Simulation summary

r²SCAN run on monoclinic HfO2 (#14), Au_{Hf} defect, charge -3, Au relaxed off the site, like an interstitial beside a vacancy finished: d(Au–O) for the nearest O atom among the neighbours of Au and of its original site = 1.99 Å, radial force constant for the shortest Au–O contact (counting O atoms neighbouring Au or its unrelaxed site) = 15.9 eV/Å², gold–oxygen separation (2nd closest O atom neighbouring Au or its initial position) = 2.01 Å, spring constant for stretching between gold and the 2nd closest oxygen atom adjacent to it or to its initial position = 15.2 eV/Å², Au–O distance for the 3rd nearest O atom among the neighbors of Au and of its initial site = 2.63 Å, Au–O stretching force constant for the 3rd nearest O among the neighbors of Au and of its initial site = 0.4 eV/Å²